With r2SCAN on r2SCAN+rVV10 geometries, we obtain for the adsorbed product of the step AlCl3 → AlCl2* + Cl* on clean Co(0001) (coverage 1.19 per nm²) (remark: the product may have lower forms) an electron work function (EWF) with adsorbate of 5.23 eV.
Calculations on reacted HBr (split into Br (on Ta) and H (on Ta)) on clean Ta(110) (coverage 0.81 per nm²) with r2SCAN on r2SCAN+rVV10 geometries (remark: other products may be lower) yield an electron work function (EWF) with adsorbate of 4.68 eV.
Calculations on reacted InCl3 (split into Cl2In (on Ta) and Cl (on Ta)) on clean c-TaN(100) with a distorted structure (coverage 0.65 per nm²) with r2SCAN on r2SCAN+rVV10 geometries (remark: the thin slab distorts; the surface is metastable, as it has a lower form; other products may be lower) yield an electron work function (EWF) with adsorbate of 3.93 eV.
With r2SCAN on r2SCAN+rVV10 geometries, we obtain for intact adsorbed Ti(OMe)4 on clean Rh(111) (coverage 1.01 per nm²) an electron work function (EWF) with adsorbate of 4.14 eV.